DFT results

crystal & functional & remark & insulator density [g/cm³] & insulator's optical permittivity \\
\hline
amorphous Sc0.6Ti0.4O1.7 deposited on GaN & DFT-r2SCAN & a learned potential made the glass & 3.516 & 4.293 \\
amorphous Y0.6Si0.4O1.7 deposited on 4H-SiC & DFT-r2SCAN & a learned potential made the glass & 4.061 & 3.127 \\